With r²SCAN, we obtain for Zr$_2$TaRh (P4/mmm) a 4d-projected local density of states at the Fermi level per eV per zirconium atom of 0.66, a 5d-projected local density of states at the Fermi level per eV per tantalum atom of 0.88 and a 4d-projected local density of states at the Fermi level per eV per rhodium atom of 0.40.
Calculations on Sc$_3$AuGa$_5$ (P$\bar{6}$2m) with r²SCAN yield an incompressibility of 102 GPa.
With r2SCAN+U, we obtain for K4CoO4 (P42/nmc) a valence-band hole effective mass within the ab plane of 26 m_e and a c-axis hole mass m$_h$,c of 35 m_e.
With r²SCAN, we obtain for AgZrTeO$_6$ (C2/c) a V$_{zz}$(Ag) of -6.63 ×10²¹ V/m², an asymmetry parameter of the electric field gradient at Ag of 0.59, a V$_{zz}$(Zr) of 14.0 ×10²¹ V/m², an asymmetry parameter of the electric field gradient at Zr of 0.48, an abs(C$_Q$) for Zr of 59.6 MHz and a maximum zirconium nuclear quadrupole resonance (NQR) frequency of 17.2 MHz.